## SnZn2Ba2 (No. 65)
DFT (r2SCAN) results
cell volume per atom: 31.2 Å³ per atom